DFT results

We ran r²SCAN on monoclinic Au₈Ga₂Si (C2/m, No. 12) and found that its unscreened intraband plasma energy is 5.43 eV, its smallest principal Drude plasma energy ħω_p is 5.14 eV, its −ε1/ε2 at 633 nm is 0.85, its solar absorptance αs (opaque) is 26 %, its daylight transmittance of a 10 nm film is 19 % and its spectral extent of optical hyperbolicity is 0.00 eV.

We ran r²SCAN+rVV10 on AgTaO(SeO3)2 (Cmcm) and found that its mean Bader atomic volume of silver is 19.8 Å3, its mean Bader atomic volume of tantalum is 9.0 Å3, its mean Bader atomic volume of selenium is 13.2 Å3 and its mean Bader atomic volume of oxygen is 13.7 Å3.